Computed values

Q: What does DFT-r2SCAN give for Bi₈Sm₃LaO₁₈ (space group P2) (remark: 4f moments left out)?
A: The net moment is 0.0 μB/atom.

Q: What does vdW-DF3-opt2 give for SnP₂S₆ (space group R3)?
A: The density is 3.09 g/cm³ and the energy above competing phases is -15 meV/atom.

Task: estimate the DFT-r2SCAN result for Hf₄In₂N₃ (space group R3̄m).
Answer: net moment 0.0 μB/atom

Q: What does an optimally tuned hybrid with spin-orbit coupling give for half-Heusler RhZrSb?
A: The theoretical band gap is 1.5 eV.

Task: estimate the HSE06+D3 result for ZnTl₂Se₂ (space group P4̄m2).
Answer: net moment 0.0 μB/atom

Q: What does r2SCAN+rVV10 give for GaPtBa (space group P2₁3)?
A: The energy of formation is -0.9 eV/atom.

Task: estimate the DFT-r2SCAN result for Zr2CSb2 (space group P-3m1).
Answer: energy of formation -0.7 eV/atom

Q: What does a learned potential, on slabs that it relaxed and DFT didn't give for δ-Ni2Al3 (space group P-3m1) (face: (0 0 1))?
A: The mean surface energy of the equilibrium shape, from slabs that a learned potential relaxed and DFT didn't is 2.05 J/m², the share of the equilibrium shape on its main form of face, from slabs that a learned potential relaxed and DFT didn't is 31 %, the flatness of the equilibrium shape, from slabs that a learned potential relaxed and DFT didn't is 1, the elongation of the equilibrium shape, from slabs that a learned potential relaxed and DFT didn't is 1.04, the sphericity of the equilibrium shape, from slabs that a learned potential relaxed and DFT didn't is 0.95 and the share of the equilibrium shape on {001}, from slabs that a learned potential relaxed and DFT didn't is 12 %.

Task: estimate the PET-MAD result for Ni₂TiHfP₂(120) (space group Pmn2₁).
Answer: transition-state energy for splitting NH3 by a learned potential, which relaxed the structures -0.43 eV, adsorption energy of whole NH3 by a learned potential, which relaxed the structures -1.47 eV and energy of NH3's fragments side by side by a learned potential, which relaxed the structures -1.88 eV

Task: estimate the DFT-PBEsol result for the Al₃InAs₄-on-SiGe₆Sn stack (SiGe₆Sn strain −0.8%, cation-first sequence).
Answer: size of the barrier's strain 1.23 %

Task: estimate the GW (G₀W₀@r2SCAN) result for ZnMg₂O₃ (space group Immm).
Answer: theoretical band gap 5.6 eV

Q: What does HSE (25% exact exchange in Si, 33% in Ge) defect energies with mass action give for silicon (dopant: boron, concentration: 10^18 atoms/cm³, growth temperature: 650 °C)?
A: The log10 of the holes per cm³ is 17.95, the log10 of the solubility per cm³ is 18.14 and the supersaturation is -0.0431 eV.

Q: What does r2SCAN+rVV10 with independent particles and HSE06's gap, at long wavelengths give for GaAsO₄ (space group P4̄2₁m) (gap: HSE06, wavelength: 589, thickness: 500)?
A: The long-wave refractive index by independent particles is 1.98 and the long-wave birefringence by independent particles is 0.063.

Task: estimate the VASP (PBEsol) result for InAs with 47% GaAs, doped with 10^18.5 cm⁻³ Zn, grown at 850 °C with anion share 0.6 and 10^−1 bar of hydrogen, annealed at 400 °C.
Answer: log10 of the holes per cm³ 18.57, acceptor level 0.0181 eV and supersaturation -0.960 eV

Task: estimate the DFT-r2SCAN result for RhAcN(110) (space group P4/mmm).
Answer: surface energy 0.9 J/m2

Task: estimate the DFT-r2SCAN result for the (010) surface of Pt3Cu (space group Cmmm).
Answer: surface energy 2.0 J/m2

Q: What does r2SCAN+rVV10 give for LiZnPS4 (space group I-4)?
A: The energy of formation is -0.8 eV/atom.

Task: estimate the DFT-r2SCAN result for defect chalcopyrite HgGa2S4 (space group I-4).
Answer: energy of formation -0.7 eV/atom

Q: What does DFT-HSE06 give for tetragonal WO3 (space group P4/ncc)?
A: The theoretical band gap is 2.4 eV.
As measured, WO3 (phase not stated) has a band gap of 2.7 eV (indirect, approximate).

Task: estimate the r2SCAN+rVV10 result for BiTlF₈ (space group P1̄).
Answer: volume 14 Å³/atom

Task: estimate the DFT code (PBEsol) result for WS2: monolayer WS2 with 1 Au, 1 P and 1 W added, and 2 S removed, structure d979cd.
Answer: energy from the start -2.78 eV

Q: What does learned potential, on a structure that it relaxed and DFT didn't give for RuGd₄P₃(100) (space group Pm3̄m)?
A: The adsorption energy of H by a learned potential, which relaxed the structure is -1.21 eV, the adsorption energy of CH3 by a learned potential, which relaxed the structure is -0.10 eV and the adsorption energy of H less that of CH3 by a learned potential, which relaxed the structure is -1.11 eV.

Q: What does DFT-r2SCAN give for Cs₅Mo₄O₁₆H₃ (space group R3)?
A: The volume is 22 Å³/atom.

Q: What does r2SCAN+rVV10 give for YTlTe₄ (space group P4/nbm)?
A: The energy of formation is -0.8 eV/atom.